Simulation summary

Formula & Space group & Method & Result \\
\hline
SrInBi & Pnma, #62 & r2SCAN+rVV10 & ρλ along the worst axis 183 ×10⁻¹⁶ Ω m² \\
AlB2-type ytterbium diboride & - & DFT-r2SCAN & ρλ along the worst axis 12.2 ×10⁻¹⁶ Ω m² \\
K$_4$Ce$_3$HfS$_8$ & R-3m, #166 & r2SCAN+rVV10 & ρλ along the worst axis 82.3 ×10⁻¹⁶ Ω m²; transport spin polarization 11 % \\
Ca$_2$Co$_2$Ga$_3$ & C2/m, #12 & DFT-r2SCAN & ρλ along the worst axis 48.4 ×10⁻¹⁶ Ω m² \\
Hf$_{12}$TiAl$_3$ & P4/mmm, #123 & DFT-r2SCAN & ρλ along the worst axis 28.4 ×10⁻¹⁶ Ω m² \\
LaMgCuSn$_2$ & I-4m2, #119 & DFT-r2SCAN & ρλ along the worst axis 28.9 ×10⁻¹⁶ Ω m² \\
Ba$_3$IrIn$_2$ & C2/c, #15 & DFT-r2SCAN & ρλ along the worst axis 65.3 ×10⁻¹⁶ Ω m² \\
YV$_2$B$_6$ & P6/mmm, #191 & DFT-r2SCAN & ρλ along the worst axis 18.5 ×10⁻¹⁶ Ω m² \\